First-principles data

HISS gives C on N's site in wurtzite AlN [P63mc] (net spin 1 μB at charge +4 and 0 μB at charge +3) (remark: it has rearranged away from the named sites; one charge is never the lowest (negative U); an unsure charge correction; this method missed its lab check) a transition level above valence band (+4/+3) of 0.94 eV and a transition level below conduction band (+4/+3) of 5.68 eV.
B2GP-PLYP-D3(BJ)//ωB97X-D3(BJ) gives the gas-phase dissociation OF → O + F (remark: not checked against measurements) a bond dissociation energy at 0 K of 2.03 eV.